ωB97X-D3(BJ) run on gas-phase formation of MoH2(O)2 and AlH2Cl from MoH(O)2Cl and AlH3 via ligand exchange finished: distance between the newly bonded Mo and H atoms in the first product = 1.72 angstrom, Mayer bond order between the newly bonded Mo and H atoms in the first product = 0.94, q_Hirshfeld(Mo) in product 1 = 0.86 e, new Al–Cl bond length in the second product = 2.10 angstrom, Mayer's bond order for the new aluminum-chlorine bond in the second-listed product = 1.18, Hirshfeld partial charge q(Al) in the second product = 0.52 e